Calculated properties

r²SCAN ΔSCF predicts that an N atom (bonded to 4 Ti at 1.97 to 2.23 Å and 1 La at 2.36 Å; bonded to the added La; in the electrode's outer plane) at La on Ti's site (1.0 Å outside the electrode's outer plane) in a stack of monoclinic HfO2(010) between TiN(001) electrodes (remark: atoms' shifts narrowly missed their lab check; one small model of the interface; the stack has a lower, rebuilt form; includes a wider rearrangement of the stack) has a core-level N 1s binding energy (from the Fermi level, calibrated to one measured line) of 396.26 eV and a core-level N 1s binding-energy shift (relative to the mean line inside the electrode without the defect) of -0.78 eV.
r²SCAN ΔSCF on r²SCAN+rVV10 geometries gives a surface N atom (bonded to 2 H and Al, and to Si of the adsorbate; donating an H bond to N; 0.2 Å above the adsorbate-free surface's top heavy atom; one of 2 alike) beside intact adsorbed SiH2Cl2 on AlN(10-10) with 1 ML of NH2 on Al and 1 ML of H on N (1 ML = one per top-layer atom of that element) (surface coverage 1.08 nm⁻²) (remark: its lab check passed, but had no case like this; partly dissociated, with a bond stretched by over 18%) a core-level N 1s binding energy (from the vacuum level of the adsorbate-free surface, calibrated to one measured line) of 403.02 eV, a core-level N 1s binding-energy shift (relative to the substrate's own line) of 2.15 eV, an initial-state part of the N 1s shift (relative to the substrate's own line) of 1.13 eV and a final-state (screening) part of the N 1s shift (relative to the substrate's own line) of 1.02 eV.
PBEsol ΔSCF on r²SCAN+rVV10 geometries gives an N atom (bonded to 2 H and C, and to Mo of the surface) of intact adsorbed tBuNH2 on uncovered (110) face of molybdenum (surface coverage 0.89 nm⁻²) (remark: its lab check passed, but had no case like this) a core-level N 1s binding energy (from the Fermi level, calibrated to one measured line) of 399.71 eV.
RPBE ΔSCF on r²SCAN+rVV10 geometries gives an N atom (bonded to 2 C and Sn; N-C 1.44 to 1.45 Å, N-Sn 2.03 Å; one of 2 alike) of intact adsorbed Sn(NMe2)4 on clean TiN(100) surface (surface coverage 0.86 nm⁻²) (remark: its lab check passed, but had no case like this; at best metastable, as a reacted form is lower; the hole is probably overscreened in this small cell) a core-level N 1s binding energy (from the Fermi level, calibrated to one measured line) of 399.11 eV and a core-level N 1s binding-energy shift (relative to the substrate's own line) of 1.89 eV.
r²SCAN ΔSCF on r²SCAN+rVV10 geometries predicts that an N atom (bonded to 2 C and Zr) of intact adsorbed ZrCp(NMe2)3 on clean (-111) face of HfO2 in the monoclinic phase (surface coverage 0.76 nm⁻²) (remark: its lab check passed, but had no case like this) has a core-level N 1s binding energy (from the vacuum level of the adsorbate-free surface, calibrated to one measured line) of 402.49 eV.
HSE06 ΔSCF on r²SCAN+rVV10 geometries gives an N atom (bonded to H and 2 Si, and to Si of the surface) of intact adsorbed SiMe3(NHSiMe3) on bare Si0.5Ge0.5(100) in the p(2×2) buckled-dimer reconstruction (surface coverage 0.82 nm⁻²) (remark: its lab check passed, but had no case like this; one random arrangement of the alloy) a core-level N 1s binding energy (from the vacuum level of the adsorbate-free surface, calibrated to one measured line) of 404.49 eV.
r²SCAN ΔSCF on r²SCAN+rVV10 geometries predicts that an N atom (in a molecule with no bond to the surface; bonded to 2 C and Si) of intact adsorbed SiH3(NiPr2) on uncovered (111) face of iridium (surface coverage 0.98 nm⁻²) (remark: its lab check passed, but had no case like this; at best metastable, as a reacted form is lower) has a core-level N 1s binding energy (from the Fermi level, calibrated to one measured line) of 397.35 eV.
r²SCAN ΔSCF on r²SCAN+rVV10 geometries gives an N atom (bonded to H, C and N, and to W of the surface) of intact adsorbed benzotriazole on uncovered (110) face of tungsten (surface coverage 0.88 nm⁻²) (remark: its lab check passed, but had no case like this) a core-level N 1s binding energy (from the Fermi level, calibrated to one measured line) of 400.54 eV.